Calculated properties

compound, space group, theory, remark, CBM effective mass [mₑ]
CaAgSeCl, "R-3m, no. 166", optB88-vdW, doubtful: it relaxed to a cell whose proportions differ from the given one's by over 8%, 0.34
Mg2SeBr2, "P-3m1, no. 164", r2SCAN+D4, -, 0.42
Na4AuIBrCl, "P2/m, no. 10", WC, -, 0.33
NiHgF6, R-3, PBEsol, -, 3.02
Cd6S5Te, Cm, PBEsol, doubtful: the gap is so narrow that the bands may be inverted, 0.08
CsBeAs, "P-6m2, no. 187", vdW-DF3-opt1, doubtful, 0.34
SrGeBr6, "Fm-3m, no. 225", HSE06, -, 0.35
K3InBr4, "I4/mmm, no. 139", r2SCAN+SOC, -, 0.43
RbTlIn2Cl4, "P2/m, no. 10", LDA, doubtful, 0.40
ZnAlPSe, "R3m, no. 160", BEEF-vdW, -, 0.15
Bi2P2Te4IBr3, Cm, r2SCAN+D3(BJ), -, 0.39
In2Ga2STeSe2, "Pm, no. 6", HSE06+D3(BJ), -, 0.19
Na2ZnSnSe4, "I-42m, no. 121", TASK, -, 0.35
YScAlN3, "P3m1, no. 156", vdW-DF-cx, doubtful: the gap is so narrow that the bands may be inverted, 0.27
CsSrIrH6, "F-43m, no. 216", r2SCAN+SOC, -, 0.91
AuC2N3, "Cmcm, no. 63", r2SCAN+D3(BJ), -, 0.27
Al4InP3Se3, "Pmm2, no. 25", r2SCAN+D3(BJ)-ATM, -, 0.37
SnGe2SiO8, P-4, r²SCAN, -, 0.59
Sc2S2Se, "R-3m, no. 166", LDA, -, 0.64
MgHg2S3, "Cmc21, no. 36", PBEsol, -, 0.11
CsKAuAs, "Ama2, no. 40", HSEsol+SOC, -, 0.55
K3NbO4, "Imm2, no. 44", PBEsol, -, 0.64
Sr2ScO3Cl, "P4/nmm, no. 129", PBEsol, -, 0.49
Cu2MgGeS2Te2, "Fmm2, no. 42", HSE06, doubtful, 0.18
In2GaAl2N5, "I-4m2, no. 119", r²SCAN, -, 0.17
Ga4PAsSb2, "Amm2, no. 38", TASK, -, 0.09
TaPtAl, "F-43m, no. 216", MS2, -, 0.14
B6AsP3Sb2, P1, optB86b-vdW, -, 0.30
Li2MgZnN2, "R3m, no. 160", WC, -, 0.19
InGeSbS, P3m1, rev-vdW-DF2, doubtful: the gap is so narrow that the bands may be inverted, 0.21
K2CaMgF6, "Fm-3m, no. 225", MVS, -, 0.55
Ga5C3N, "P63mc, no. 186", M11-L, -, 0.16